{"formula": "BaNiS2(100) surface", "sg": "P4/nmm, No. 129", "case": "8.8 Å film", "xc": "DFT-PBE", "average nearest-neighbor distance ⟨dNN⟩ [angstrom]": 2.462, "geometric slab thickness excluding atomic radii [angstrom]": 6.748, "closest atom–atom distance [angstrom]": 2.221}
{"formula": "As4B2Ga3Sb(11-20) surface", "sg": "R3m, No. 160", "case": "5.8 Å film", "xc": "DFT-PBE", "average nearest-neighbor distance ⟨dNN⟩ [angstrom]": 2.247, "geometric slab thickness excluding atomic radii [angstrom]": 5.056, "closest atom–atom distance [angstrom]": 1.699}
{"formula": "K2S3(100) surface", "sg": "Cmc2_1, No. 36", "case": "7.1 Å film", "xc": "DFT-PBEsol", "average nearest-neighbor distance ⟨dNN⟩ [angstrom]": 2.484, "geometric slab thickness excluding atomic radii [angstrom]": 6.636, "closest atom–atom distance [angstrom]": 2.062}
{"formula": "In", "case": "(001) film, about 13 Å thick, with Al for the outermost In", "xc": "DFT-PBEsol", "average nearest-neighbor distance ⟨dNN⟩ [angstrom]": 2.915, "thickness excluding van der Waals radii [angstrom]": 9.602, "nearest-neighbour separation between a substitutional atom and the host film [angstrom]": 2.813}
{"formula": "trirutile O6Sb2Zn(001) surface", "case": "18.7 Å film", "xc": "DFT-PBEsol", "average nearest-neighbor distance ⟨dNN⟩ [angstrom]": 1.977, "geometric slab thickness excluding atomic radii [angstrom]": 17.77, "closest atom–atom distance [angstrom]": 1.882}
{"formula": "BBr2NY2", "sg": "Cm, No. 8", "case": "sheet, 2 layers", "xc": "PBE+D3(BJ)", "average nearest-neighbor distance ⟨dNN⟩ [angstrom]": 2.191, "thickness excluding van der Waals radii [angstrom]": 16.63, "average spacing between adjacent layers [angstrom]": 9.880}
{"formula": "C14 HfAl2", "sg": "P63/mmc", "case": "(10-10) surface, 4.5 Å film", "xc": "DFT-r2SCAN", "average nearest-neighbor distance ⟨dNN⟩ [angstrom]": 2.699, "geometric slab thickness excluding atomic radii [angstrom]": 3.313, "closest atom–atom distance [angstrom]": 2.495}
{"formula": "rutile GeO2(101) surface", "case": "12.1 Å film", "xc": "DFT-r2SCAN", "average nearest-neighbor distance ⟨dNN⟩ [angstrom]": 1.819, "geometric slab thickness excluding atomic radii [angstrom]": 11.41, "closest atom–atom distance [angstrom]": 1.747}
{"formula": "wurtzite BN(11-20) surface", "case": "12.8 Å film", "xc": "DFT-PBE", "average nearest-neighbor distance ⟨dNN⟩ [angstrom]": 1.527, "geometric slab thickness excluding atomic radii [angstrom]": 11.41, "closest atom–atom distance [angstrom]": 1.418}
{"formula": "CrSi4W(010) surface", "sg": "C2/m, No. 12", "case": "9.4 Å film", "xc": "DFT-PBEsol", "remark": "doubtful", "average nearest-neighbor distance ⟨dNN⟩ [angstrom]": 2.463, "geometric slab thickness excluding atomic radii [angstrom]": 7.853, "closest atom–atom distance [angstrom]": 2.385}
{"formula": "ordered CdSe0.5Te0.5(11-20) surface", "sg": "R3m, No. 160", "case": "8.9 Å film", "xc": "DFT-PBEsol", "average nearest-neighbor distance ⟨dNN⟩ [angstrom]": 2.643, "geometric slab thickness excluding atomic radii [angstrom]": 7.500, "closest atom–atom distance [angstrom]": 2.586}
{"formula": "VCrSe2", "sg": "P-3m1", "case": "(10-10) surface, 6.3 Å film", "xc": "DFT-PBEsol", "remark": "not the ground state", "average nearest-neighbor distance ⟨dNN⟩ [angstrom]": 2.452, "geometric slab thickness excluding atomic radii [angstrom]": 5.116, "closest atom–atom distance [angstrom]": 2.386}
{"formula": "O3SrZr(001) surface", "sg": "Pnma, No. 62", "case": "8.6 Å film", "xc": "DFT-r2SCAN", "average nearest-neighbor distance ⟨dNN⟩ [angstrom]": 2.123, "geometric slab thickness excluding atomic radii [angstrom]": 7.642, "closest atom–atom distance [angstrom]": 1.925}
{"formula": "wurtzite MgO(10-10) surface", "case": "11.4 Å film", "xc": "DFT-r2SCAN", "average nearest-neighbor distance ⟨dNN⟩ [angstrom]": 1.927, "geometric slab thickness excluding atomic radii [angstrom]": 9.335, "closest atom–atom distance [angstrom]": 1.879}
{"formula": "Se5Te(100) surface", "sg": "C2, No. 5", "case": "15.8 Å film", "xc": "DFT-PBEsol", "average nearest-neighbor distance ⟨dNN⟩ [angstrom]": 2.450, "geometric slab thickness excluding atomic radii [angstrom]": 14.33, "closest atom–atom distance [angstrom]": 2.325}
{"formula": "Al2Cu", "case": "(100) film, about 13 Å thick, with Ni for the outermost Cu", "xc": "DFT-PBE", "average nearest-neighbor distance ⟨dNN⟩ [angstrom]": 2.554, "thickness excluding van der Waals radii [angstrom]": 11.31, "nearest-neighbour separation between a substitutional atom and the host film [angstrom]": 2.475}
{"formula": "Al2AsGaP2(11-20) surface", "sg": "P3m1, No. 156", "case": "3.9 Å film", "xc": "DFT-PBEsol", "average nearest-neighbor distance ⟨dNN⟩ [angstrom]": 2.313, "geometric slab thickness excluding atomic radii [angstrom]": 2.619, "closest atom–atom distance [angstrom]": 2.282}
{"formula": "Cs", "case": "(110) film, about 8 Å thick, with Rb for the outermost Cs", "xc": "DFT-PBEsol", "average nearest-neighbor distance ⟨dNN⟩ [angstrom]": 4.905, "thickness excluding van der Waals radii [angstrom]": 4.747, "nearest-neighbour separation between a substitutional atom and the host film [angstrom]": 5.222}
{"formula": "SbSe3Sr", "sg": "R-3, No. 148", "case": "sheet, 2 layers", "xc": "PBE+D3(BJ)", "average nearest-neighbor distance ⟨dNN⟩ [angstrom]": 2.637, "thickness excluding van der Waals radii [angstrom]": 10.97, "average spacing between adjacent layers [angstrom]": 7.081}
{"formula": "CNb(10-10) surface", "sg": "P6_3/mmc, No. 194", "case": "10.8 Å film", "xc": "DFT-PBE", "average nearest-neighbor distance ⟨dNN⟩ [angstrom]": 2.196, "geometric slab thickness excluding atomic radii [angstrom]": 9.359, "closest atom–atom distance [angstrom]": 2.151}
{"formula": "BaTiNi2Sb2", "sg": "R3m", "case": "(11-20) surface, 4.3 Å film", "xc": "DFT-PBEsol", "average nearest-neighbor distance ⟨dNN⟩ [angstrom]": 2.437, "geometric slab thickness excluding atomic radii [angstrom]": 2.933, "closest atom–atom distance [angstrom]": 2.203}
{"formula": "rhombohedral Sb2Se3", "sg": "R-3m", "case": "sheet, 1 layer", "xc": "r2SCAN+D3(BJ)", "average nearest-neighbor distance ⟨dNN⟩ [angstrom]": 2.826, "thickness excluding van der Waals radii [angstrom]": 6.864, "lattice parameter a [angstrom]": 4.010}
{"formula": "rhombohedral GeSe(11-20) surface", "case": "21.5 Å film", "xc": "DFT-PBEsol", "average nearest-neighbor distance ⟨dNN⟩ [angstrom]": 2.585, "geometric slab thickness excluding atomic radii [angstrom]": 19.51, "closest atom–atom distance [angstrom]": 2.512}
{"formula": "Be2CaGe2(100) surface", "sg": "P4/nmm, No. 129", "case": "12.1 Å film", "xc": "DFT-PBE", "average nearest-neighbor distance ⟨dNN⟩ [angstrom]": 2.469, "geometric slab thickness excluding atomic radii [angstrom]": 10.39, "closest atom–atom distance [angstrom]": 2.270}
{"formula": "AlAs3Ga2(010) surface", "sg": "Imm2, No. 44", "case": "6.1 Å film", "xc": "DFT-PBE", "average nearest-neighbor distance ⟨dNN⟩ [angstrom]": 2.474, "geometric slab thickness excluding atomic radii [angstrom]": 4.513, "closest atom–atom distance [angstrom]": 2.461}
{"formula": "CoSiTi(010) surface", "sg": "Pnma, No. 62", "case": "3.7 Å film", "xc": "DFT-PBEsol", "average nearest-neighbor distance ⟨dNN⟩ [angstrom]": 2.325, "geometric slab thickness excluding atomic radii [angstrom]": 2.036, "closest atom–atom distance [angstrom]": 2.310}
{"formula": "Ge4Si2Ta3(001) surface", "sg": "C2, No. 5", "case": "13.4 Å film", "xc": "DFT-PBEsol", "average nearest-neighbor distance ⟨dNN⟩ [angstrom]": 2.590, "geometric slab thickness excluding atomic radii [angstrom]": 11.68, "closest atom–atom distance [angstrom]": 2.556}
{"formula": "W2MoS6", "sg": "Cm", "case": "sheet, 1 layer", "xc": "PBE+D3(BJ)", "average nearest-neighbor distance ⟨dNN⟩ [angstrom]": 2.406, "thickness excluding van der Waals radii [angstrom]": 3.150, "lattice parameter a [angstrom]": 3.157, "length of lattice vector b [angstrom]": 16.41}
{"formula": "B2 AlPd(110) surface", "case": "10.9 Å film", "xc": "DFT-PBE", "average nearest-neighbor distance ⟨dNN⟩ [angstrom]": 2.609, "geometric slab thickness excluding atomic radii [angstrom]": 8.783, "closest atom–atom distance [angstrom]": 2.565}
{"formula": "AsIn2N(11-20) surface", "sg": "P3m1, No. 156", "case": "3.9 Å film", "xc": "DFT-PBE", "average nearest-neighbor distance ⟨dNN⟩ [angstrom]": 2.207, "geometric slab thickness excluding atomic radii [angstrom]": 3.225, "closest atom–atom distance [angstrom]": 2.069}
{"formula": "RuFe2Ni", "sg": "P4/mmm", "case": "(110) surface, 8.4 Å film", "xc": "DFT-PBE", "average nearest-neighbor distance ⟨dNN⟩ [angstrom]": 2.461, "geometric slab thickness excluding atomic radii [angstrom]": 6.612, "closest atom–atom distance [angstrom]": 2.425}
{"formula": "InAlPAs", "sg": "R3m", "case": "(11-20) surface, 4.1 Å film", "xc": "DFT-PBEsol", "average nearest-neighbor distance ⟨dNN⟩ [angstrom]": 2.386, "geometric slab thickness excluding atomic radii [angstrom]": 2.554, "closest atom–atom distance [angstrom]": 2.330}